We ran PET-OMAD-S (machine-learned potential) on Pt4Au [R-3m] and found that its lowest optical phonon at the zone centre (negative if imaginary) is 33.59 cm⁻¹.